fluorite-type PtSn$_2$
functional: PBE
a: 6.555 angstrom
lab value: a = 6.425 Å (fluorite type)

GaInO$_6$Sc$_2$ in R3
functional: PBEsol
a: 5.272 angstrom
lattice parameter c: 14.18 angstrom

SnGe in Cm
functional: PBEsol
a: 7.480 angstrom
b-axis length: 4.320 angstrom
lattice parameter c: 18.01 angstrom

MoNbS$_4$ in Pmma, Sb atom occupying a Nb lattice site (SbNb), 1 of 4 replaced
functional: PBE+D3(BJ)
a: 11.87 angstrom
b-axis length: 3.265 angstrom
lattice parameter c: 5.708 angstrom
mean dopant–neighbour distance over the 6 closest atoms: 2.573 angstrom
lattice volume change on a per-atom basis: 3.043 %

In$_2$Li in P$\bar{3}$m1, Ga atom occupying a Li lattice site (GaLi), 11.1% Ga doping
functional: PBE
a: 3.375 angstrom
lattice parameter c: 7.144 angstrom
mean dopant–neighbour distance over the 12 closest atoms: 3.170 angstrom
lattice volume change on a per-atom basis: 0.810 %

Al4SbAs3 in P-42m, Si substituting for Al, under +1.5% of biaxial strain in the (001) plane, 3.12% Si
functional: PBEsol
a: 5.891 angstrom
lattice parameter c: 5.679 angstrom
mean dopant–neighbour distance over the 4 closest atoms: 2.470 angstrom
lattice volume change on a per-atom basis: -0.359 %

MoSi$_6$TaW in Cm
functional: r2SCAN
a: 8.556 angstrom
b-axis length: 3.217 angstrom
lattice parameter c: 9.722 angstrom

alpha-MoB2 in P6/mmm, O substituting for B, 1 in 16
functional: r2SCAN
a: 3.043 angstrom
lattice parameter c: 3.343 angstrom
mean dopant–neighbour distance over the 3 closest atoms: 1.782 angstrom
lattice volume change on a per-atom basis: 2.042 %